At the rev-vdW-DF2 level, the RhF dissociation step (RhF(a) → Rh(a) + F(a)) on Rh(111) with an existing boron adlayer of 23.8 atoms/nm² (slab area 1.01 × 10⁻¹⁴ cm² per cell) (remark: this method puts whole depositions too far uphill; the surface itself rearranges; a bond is so stretched that an adsorbate may be little more than its pieces; the layer rearranges into a lower form than its reference; an adsorbed state may be short-lived; the layer has a lower arrangement that the search missed) shows a surface reaction energy ΔE, each adsorbate in its own cell of -1.42 eV.
At the HSE06-D3(BJ)//r2SCAN+rVV10 level, the reaction [C3H4F3S]* + MoO2Cl2 → Cl* + [C3H4F3S]MoO2Cl at a full inhibitor layer of CF3C2H4SH (bound by CF3C2H4SH + NH2* → C3H4SF3* + NH3; 3.4 per nm²), less one molecule per cell, on a-Si3N4 with an areal density of 4.3 per nm² for NH2 and 4.3 per nm² for NH (1.16 nm² of surface per supercell) (remark: not checked against measurements; its edge-sharing tetrahedra may be unusually reactive; one patch of a glass that a learned potential made; the reference layer relaxed to a lower form; the slab has a lower form) shows a ΔE, separated reactants → separated products of 0.40 eV.
At the RPBE//rev-vdW-DF2 level, the reaction CH2CNC* → CHCNC* + H* on Ru(10-15) (remark: not checked against measurements) shows a surface reaction energy ΔE, each adsorbate in its own cell of 0.25 eV.
At the RPBE//rev-vdW-DF2 level, the dissociation step *CHC → *CH + *C on the (110) facet of NiAl terminated by both Al and Ni (remark: not checked against measurements) shows a surface reaction energy ΔE, each adsorbate in its own cell of 0.33 eV.
At the HSE06-D3(BJ)//r2SCAN+rVV10 with a ωB97M-V cluster correction level, the etch step (*Si)GeBr3 → *SiBr + GeBr2(g) (GeBr2 leaving) on Si(111), with one H on each top Si atom (1.15 nm² cell) (remark: r2SCAN+rVV10 missed its lab check on desorption) shows a reaction energy to the separated products of 0.76 eV and a product desorption energy of 0.46 eV.
According to optB88-vdW//rev-vdW-DF2, the TiSi(210) surface reaction SiH3CH3* → SiH2CH3* + H* (Si-terminated slab, cell edges b < c < a) (remark: not checked against measurements) has a surface reaction energy ΔE, each adsorbate in its own cell of -0.10 eV.
At the optB88-vdW//rev-vdW-DF2 level, the reaction SiH2OCH(CH2N(CH3)2)(CH3)* → SiHOCH(CH2N(CH3)2)(CH3)* + H* on Ni/Si-terminated NiSi(010) (axes b < a < c) (remark: not checked against measurements) shows a surface reaction energy ΔE, each adsorbate in its own cell of -0.49 eV.
According to rev-vdW-DF2, the reaction HI* + O* → OH* + I* on Si-terminated MnP-type RhSi(011) (axes b < a < c) (remark: not checked against measurements) has a surface reaction energy ΔE, each adsorbate in its own cell of -2.34 eV.
At the r2SCAN+rVV10//rev-vdW-DF2 level, the dissociation of adsorbed Al(CH3)Br into adsorbed AlBr and CH3 on the Al-terminated Al3Ta(110) surface (remark: this method puts whole depositions too far uphill; the surface itself rearranges) shows a surface reaction energy ΔE, each adsorbate in its own cell of 0.84 eV.
At the r2SCAN+rVV10//rev-vdW-DF2 level, the step in which adsorbed SiH4 and adsorbed F react to give adsorbed SiH3 and adsorbed HF on Mo(111) (remark: not checked against measurements) shows a surface reaction energy ΔE, each adsorbate in its own cell of -0.49 eV.
According to rev-vdW-DF2//r2SCAN+rVV10, the reaction [C2H3O2]* + Ru(acac)3 → acac* + [C2H3O2]Ru(acac)2 (Ru(acac)3 = tris(acetylacetonato)ruthenium) at a full inhibitor layer of acetic acid (bound by AcOH + OH* → C2H3O2* + H2O; 0.7 per nm²) on methylated amorphous SiO2 (a model of SiOCH), with 2.8 Si-CH3 and 1.4 OH per nm² (1.45 nm² cell) (remark: not checked against measurements; one patch of a glass that a learned potential made; the slab may have a lower form) has a ΔE, separated reactants → separated products of 0.58 eV.
According to r2SCAN+rVV10, the reaction Si-CH3 + CH3OH → Si-OCH3 + CH4 of one molecule with one Si-CH3 bond in low-k organosilicate glass (SiCOH) with a 2:3 CH3:Si ratio (Si27C18O45H54 supercell) (minimum over the sampled bonds of this type) (remark: this method missed its lab check on reaction energies; the glass is a bond-switching model) has an energy of reaction (referenced to the free gas and pristine glass, with the byproduct desorbed to the gas phase, negative when favorable) of -1.42 eV.